Mn2P2S7 in C2
functional: r2SCAN shifted to the HSE06 gap
onset of direct absorption at 1 per μm: 3.24 eV
calculated onset above band gap: 0.29 eV
onset of direct absorption at 10 per μm: 3.75 eV
direct absorption at 589 nm: 0.00 per μm
efficiency of an ideal solar cell 0.5 μm thick by direct absorption: 2.2 %

C9H6BrNO2 in P21/c
functional: r2SCAN+rVV10 shifted to the HSE06 gap
onset of direct absorption at 1 per μm: 3.89 eV
calculated onset above band gap: 0.02 eV
onset of direct absorption at 10 per μm: 3.98 eV
direct absorption at 589 nm: 0.00 per μm
efficiency of an ideal solar cell 0.5 μm thick by direct absorption: 0.1 %